- orthorhombic pentaniobium trisilicide (Nb₅Si₃) (space group #69), vanadium incorporated on the niobium sublattice (4-fold site), 1/20 substitution: PET-OMAD-S (machine-learned potential) ΔE_sub 0.09 eV
- trigonal niobium subcarbide (Nb₂C) (space group #164), iron incorporated on the niobium sublattice, 1/18 substitution: SCAN+rVV10 (remark: doubtful: it includes the strain energy of another functional's geometry) ΔE_sub 2.33 eV
- monoclinic strontium tungstate (SrWO₄) (space group #15), rhenium incorporated on the tungsten sublattice, 1/4 substitution: vdW-DF (remark: doubtful: it includes the strain energy of another functional's geometry) ΔE_sub 3.08 eV
- cubic Sr₆TiO₈ (space group #225), scandium incorporated on the strontium sublattice, 1/12 substitution: r2SCAN (remark: doubtful) ΔE_sub 0.17 eV
- triclinic Pd₃Bi₂MnO₈ (space group #2), cadmium incorporated on the bismuth sublattice, 1/4 substitution: PBEsol ΔE_sub 0.52 eV
- orthorhombic RuAl₂ (space group #70), niobium incorporated on the ruthenium sublattice, 1/8 substitution: PBEsol (remark: doubtful) ΔE_sub 2.83 eV
- MnP-type platinum silicide, tungsten incorporated on the platinum sublattice, 1/16 substitution: HSE06 ΔE_sub 1.54 eV
- orthorhombic VFeIrPt (space group #47), cobalt incorporated on the iron sublattice, 1/8 substitution: PBEsol (remark: doubtful) ΔE_sub 0.18 eV
- monoclinic Ga₈PAs₇ (space group #3), aluminum incorporated on the gallium sublattice (site 3 of 4), 1/16 substitution: vdW-DF-C09 (remark: doubtful: it includes the strain energy of another functional's geometry) ΔE_sub -0.35 eV
- monoclinic MgCd₃Zn₂O₆ (space group #6), lanthanum incorporated on the magnesium sublattice, 1/4 substitution: r2SCAN ΔE_sub -2.05 eV
- La2ScRh4Ge3 (space group C222), Zn substituting for Ge (5-fold site), 1 in 9: MACE-MPA-0 (machine-learned potential) ΔE_sub 1.18 eV
- monoclinic Y₂Sc₅AlN₈ (space group #12), oxygen incorporated on the nitrogen sublattice (next to 4 Sc and 2 Y), 1/16 substitution: r²SCAN+D3(BJ) (remark: doubtful: it includes the strain energy of another functional's geometry) ΔE_sub -3.15 eV
- tetragonal Sr₃Ni₄Cu₄ (space group #121), yttrium incorporated on the strontium sublattice, 1/9 substitution: PET-MAD-S 1.6 (machine-learned potential) ΔE_sub -0.52 eV
- tetragonal Ca₂RuRh₃Si₄ (space group #115), iridium incorporated on the rhodium sublattice (site 2 of 3), 1/12 substitution: PET-OMat-S (machine-learned potential) ΔE_sub 0.04 eV
- orthorhombic Ba₂Au₃AgGa₄ (space group #21), calcium incorporated on the barium sublattice, 1/6 substitution: PET-OMat-S (machine-learned potential) ΔE_sub 0.19 eV
- rhombohedral AcRhH₆ (space group #166), nickel incorporated on the rhodium sublattice, 1/4 substitution: r²SCAN+rVV10 ΔE_sub 1.56 eV
- orthorhombic Ru₆GeSi₅ (space group #47), manganese incorporated on the ruthenium sublattice (14-fold site), 1/12 substitution: HSE06 ΔE_sub 2.43 eV
- BaMgGa (space group P4/nmm), Ag substituting for Mg, 1 in 8: GAM ΔE_sub 0.17 eV
- orthorhombic KBa₂BiO₅ (space group #71), phosphorus incorporated on the oxygen sublattice (next to 1 Bi), 1/20 substitution: HSE06 ΔE_sub 4.53 eV
- antiferroelectric NaCN (space group Pmmn), O substituting for N, 1 in 16: SevenNet-0 (machine-learned potential) ΔE_sub -0.60 eV
- SrAl4O7 (space group C2/c), As substituting for O (site 1 of 4), 1 in 28: r²SCAN+D3(BJ) ΔE_sub 7.96 eV
- tetragonal silver aluminium telluride (AgAlTe₂) (space group #122), cadmium incorporated on the aluminum sublattice, 1/8 substitution: PET-OMat-S (machine-learned potential) ΔE_sub 0.45 eV
- monoclinic As₂SSe₂ (space group #12), antimony incorporated on the selenium sublattice (3-fold site), 1/12 substitution: r²SCAN+rVV10 (remark: doubtful: it includes the strain energy of another functional's geometry) ΔE_sub 1.07 eV
- tetragonal LaCu₂Zn₄ (space group #139), calcium incorporated on the lanthanum sublattice, 1/4 substitution: r2SCAN ΔE_sub 0.11 eV